(010) monoclinic Al$_4$As$_3$Sb surface (No. 8), 4.1 Å film; PBEsol; calculated E$_g$ 1.7 eV
tetragonal Ba$_6$HfTiO$_{10}$ (No. 121); PBE0; calculated E$_g$ 4.9 eV